| compound | space group | system | theory | remark | result | experimental value |
|---|---|---|---|---|---|---|
| BiCuTeSe | R3m | temperature: 300, bands: hse06, doping: 20 | Boltzmann transport at a constant relaxation time (r2SCAN's bands fitted to HSE06's, with spin-orbit coupling) | - | Seebeck coefficient with 10²⁰ holes per cm³ at 300 K from the bands alone 113 μV/K; conductivity mass with 10²⁰ holes per cm³ at 300 K 0.52 mₑ; complexity factor with 10²⁰ holes per cm³ at 300 K 2.3; peak power factor with holes at 300 K for 10 fs 7.2 μW/(cm K²); peak power factor with holes at 300 K for 10 fs along the best axis 9.8 μW/(cm K²); ratio of the best axis's peak power factor with holes at 300 K to the worst axis's at that doping 4.7 | - |
| Tl₂PtAs₄Se₈ | P1̄ | - | r2SCAN+rVV10 | - | formation energy -0.2 eV/atom | - |
| Mg₅Al₆O₁₄ | C2/m | compare: mixture | LDA against the same mixture relaxed again | - | energy in LDA above the mixture of its competing phases 50 meV per atom | - |
| Tb₄FeCr₃O₁₂ | P1̄ | - | r2SCAN+rVV10 | 4f moments left out | net magnetic moment 0.1 μB/atom | - |
| rutile HfO₂ | - | temperature: 300 | DFT (r2SCAN) | - | lattice thermal conductivity in its best direction at 300 K by the Boltzmann equation in r2SCAN 34.47 W/(m K); mean lattice thermal conductivity with one isotope of each element at 300 K by the Boltzmann equation in r2SCAN 26.55 W/(m K); share of the heat-carrying phonons' scattering that is by four-phonon collisions at 300 K by the Boltzmann equation in r2SCAN 5.3 %; free path beyond which half of the heat is carried at 300 K by the Boltzmann equation in r2SCAN 54.5 nm; lattice thermal conductivity along a at 300 K by the Boltzmann equation in r2SCAN 22.36 W/(m K); lattice thermal conductivity along b at 300 K by the Boltzmann equation in r2SCAN 22.36 W/(m K) | HfO2 (monoclinic, P21/c): thermal conductivity 1.14 W/(m K) |
| Ba₄Bi₃HgO₁₂ | I4₁/a | - | r2SCAN+rVV10 | - | volume 16 Å³/atom | - |
| AgCu2Sc3TeSe5 | P31m | (11-21) surface | DFT (r2SCAN) | - | surface energy 0.4 J/m2 | - |
| MgB2S4 | Imma | - | a learned potential, Reuss's bound at 300 K, on a structure that the potential relaxed and DFT didn't | - | Reuss bulk modulus at 300 K by a learned potential 51.4 GPa | - |
| Ho₅Al₄ | P6₃/mcm | - | DFT (r2SCAN) | - | width of the hyperbolic range of photon energy 0.00 eV; chroma C* 12; lightness L* 80; redness a* 3; yellowness b* 12; least plasma energy over polarisations 1.64 eV | - |
| TiNb₂As₂Te₂ | P3̄m1 | - | r2SCAN+rVV10 | - | volume 22 Å³/atom | - |
| Sc₃Zr₂Mo₄C₉ | R3̄m | - | DFT (r2SCAN) | - | bulk modulus 258 GPa | - |
| Mg2Ga2(CN2)5 | P-1 | - | r2SCANh | - | calculated band gap 3.5 eV | - |